DFT results

bare (110) face of tungsten, reaction BuCHCH2 → C6H11* + H* (by C-H scission; BuCHCH2 = 1-hexene), 1.13 nm² cell, gas at 10 Pa by transition-state theory on optB88-vdW//r2SCAN+rVV10 (remark: r2SCAN+rVV10 missed its lab check on sticking probabilities; assumes that the H is carried off) => log10(net TOF / s⁻¹) at 150 °C, without competing reactions 4.4, log10(net TOF / s⁻¹) at 250 °C, without competing reactions 4.4, log10(net TOF / s⁻¹) at 350 °C, without competing reactions 4.4, log10(net TOF / s⁻¹) at 450 °C, without competing reactions 4.3
monoclinic Ga2O3, substitutional zinc impurity at the gallium site, in its lowest form at each charge by HSEsol (remark: its two charges lie on unlike sites or axes; not checked against measurements) => (0/−1) acceptor level above the valence band 0.94 eV, shift per unit pressure of the (0/-1) defect level measured from the valence band edge, E_T − E_V 3 meV/GPa, d[E_C − ε(0/-1)]/dP 41 meV/GPa; vs lab value: Ga2O3 (β, C2/m): defect level above the valence band 0.79 eV (film, for Zn, deep acceptor, Zn on Ga site, Mg-Zn co-doped, optical absorption)
7 at.% F-doped silica glass (SiOF) modeled as Si36F8O68, reaction Si-F + H2 → Si-H + HF of one molecule with one Si-F bond, at one 1.59 Å bond picked as typical, with the attacked Si bonded to 1 F and 3 O, and the leaving F to 1 Si, at the transition state by r2SCAN+rVV10 (remark: the glass is a bond-switching model) => imag. freq. (rest of host fixed) 833 1/cm, interatomic distance from the attacked Si center to the leaving-group F 1.99 Å, interatomic distance from the attacked Si center to the attacking H of the reacting molecule 1.67 Å, distance between the molecule's attacking and transferred hydrogen atoms 0.97 Å, interatomic distance between the departing F and the migrating H 1.21 Å
single Ti atom on freestanding 1H-WSe2 monolayer with two adjacent Se column vacancies (four Se atoms missing), where it lands, in a periodic sheet of 77 atoms by HSE06+rVV10 on r2SCAN+rVV10 geometries => E_HOMO − E_vac (atom side) -5.04 eV, absolute LUMO level on the vacuum scale, atom side -4.17 eV
H atom transfer from adsorbed CH3CNCH3 to the Al-terminated RuAl(100) surface, leaving CH3NCCH2* by rev-vdW-DF2 => length of the breaking C-H bond in the transition state 1.73 Å, magnitude of the imaginary frequency at the transition state in the rigid-slab approximation 943 1/cm, transition-state net Bader charge of the adsorbate -1.68 e, ZPE correction to E_a,fwd -0.19 eV
gallium zinc oxide (amorphous, 5 Ga per 1 Zn), Ga atom (bonded to 5 O; to 4 O without the defect; 2.51 Å from the defect) at interstitial H (charge -1; as a hydroxyl; nearest metals Ga at 2.3 Å, Zn at 2.4 Å, Ga at 2.5 Å, Ga at 2.6 Å and Ga at 2.7 Å) by HSE06 on r2SCAN geometries (remark: such values missed their lab check; a learned potential made the glass; metals trap two of the electrons, and in HSE06 such forms are almost never as stable as charge +1; includes a lasting rearrangement of the glass) => C_Q (e²qQ/h) of ⁷¹Ga 15.8 MHz
sapphire (Al2O3), substitutional phosphorus impurity at the oxygen site, net spin 0 μB at charge +1 and 1 μB at charge 0 by HISS => configuration coordinate displacement ΔQ for the +1/0 transition 3.86 amu^½ Å, largest atomic displacement between the +1 and 0 charge states 0.61 Å
gas-phase reaction BH3(OMe2) → BH3 + Me2O by PBE0-D3(BJ) => d(B-O) to the leaving ligand in the reactant 1.630 Å, total Wiberg-Mayer bond order to the leaving ligand 0.60, relaxed force constant of the breaking bond 141 N/m, net Bader charge on the leaving group in the reactant 0.04 e, electronic dissociation energy to unrelaxed fragments 148 kJ mol⁻¹
cation-codoped polar orthorhombic ZrO2 containing Sc (3.12% of cation sites) and Ta (3.12% of cation sites), stress-free, one quasi-random Zr30ScTaO64 cell, uniform polarization reversal with the polar and spacer layers swapping roles by HSE06 on r2SCAN+rVV10 geometries (remark: another path to the same state is lower) => computed electronic band gap (at the transition state) 5.8 eV
hydroxylated monoclinic ZrO2(-111), with 4.5 bridging OH per nm², Si atom (bonded to N and 3 C; one of 2 alike) of intact adsorbed SiMe3(NHSiMe3), coverage 0.75 per nm² by r2SCAN+rVV10 (remark: a bond of the surface opens) => bonded Si–N distance 1.79 Å, shortest Si-C bond distance 1.87 Å, longest Si–C bond length 1.88 Å, vertical distance above the highest heavy atom of the adsorbate-free surface 2.2 Å
bare (110) face of molybdenum, reaction [C4H9S]* + GaCl3 → Cl* + [C4H9S]GaCl2* at a full inhibitor layer of butanethiol (bound by BuSH → C4H9S* + ½ H2; 5.9 per nm²), less one molecule per cell,, 1.54 nm² cell by r2SCAN+rVV10 (remark: not checked against measurements; other bonds change too) => energy change of reaction from isolated reactants to adsorbed products -2.89 eV, reaction energy to the fully separated products, referenced to the separated reactants 0.50 eV
NiAs-type AuSn, (10-11) top surface, current along [-12-10], single crystal with fully diffuse surfaces by r2SCAN + a Boltzmann size-effect model (remark: not checked against measurements; its bulk resistivity comes from a calculation that missed its lab check) => resistivity at 295 K for a film thickness of 5 nm 21.4 uOhm cm, resistivity at 295 K for a film thickness of 10 nm 16.2 uOhm cm, resistivity at 295 K for a film thickness of 20 nm 13.5 uOhm cm
antiphase boundary on (1 1 0) with displacement vector 1/2[1 -1 0] in L12 Al3Lu by PBEsol (remark: not checked against measurements) => APB formation energy per unit area 0.633 J/m2
the aqueous equilibrium [Ga(H2O)6]³⁺ + CH5N ⇌ [Ga(CH5N)(H2O)5]³⁺ + H2O, ligand, in any protonation state: methylamine by ωB97M-V/SMD//B3LYP-D4 with 12 explicit outer waters (remark: this method missed its lab check; the method's mean absolute error on like measurements is 1.8 log units) => log₁₀ K_bind (25 °C) 6.8, standard Gibbs energy of reaction (Δ_rG°) at 25 °C -38.9 kJ mol⁻¹
*SiCl3N(C(CH3)(NCH3))(CH3) → *SiCl2N(C(CH3)(NCH3))(CH3) + *Cl on RuSi(110) (CsCl type, Ru/Si-term.) by RPBE//rev-vdW-DF2 (remark: an adsorbed state has a lower form, perhaps behind a barrier; a lower, chelated state may have been missed; the reactant is unbound in this method, so this means little) => barrier height from the adsorbed reactant to the transition state 1.32 eV
IrBr2 + Br channel of gas-phase IrBr3 dissociation by r2SCAN-D4//ωB97X-D3(BJ) (remark: not checked against measurements) => bond dissociation energy at 0 K 2.33 eV